Simulation summary

formula & case & method & Bader charge of Mo (ground state) [e] & Bader charge of Mo (with the core hole, counting its charge) [e] \\
\hline
bare Mo(110) surface & surface Mo atom (bonded to 10 Mo, and to C of the adsorbate; level with the adsorbate-free surface's top heavy atom) beside intact adsorbed imidazole, coverage 0.89 × 10¹⁴ cm⁻² & r2SCAN on r2SCAN+rVV10 geometries & 0.20 & -0.25 \\